Simulation summary

## Zn2InPTe2 in Imm2
r2SCAN+rVV10 results
G: 27 GPa
Young's modulus of elasticity: 71 GPa

## SbAs (antimony arsenide) in R$\bar{3}$m
DFT (r2SCAN) results
bulk modulus: 36 GPa

## As1 Sb1 Sc2 in R$\bar{3}$m
DFT (r2SCAN) results
G: 49 GPa
Young's modulus of elasticity: 122 GPa

## N4 Ti1 Zr3 in R$\bar{3}$m
DFT (r2SCAN) results
atomic volume: 11.4 Å³/atom

## Mn3CrO6 in Ia-3
DFT (r2SCAN) results
atomic volume: 10.3 Å³/atom

## ScPtZn2 in Pmmn
DFT (r2SCAN) results
magnetic moment per atom: 0.00 Bohr magnetons per atom

## Hf1 Mn3 N5 Sr1 in P4/nmm
DFT (r2SCAN) results
ρ: 5.81 g/cm^3
energy relative to competing phases: 283 meV atom⁻¹
cohesion energy: 4.90 eV per atom
density of states at the Fermi level: 0.09 per eV per atom

## FeCoB in Fmmm, (311) surface
DFT (PBEsol) results
E$_{vac}$ − E$_F$: 5.06 eV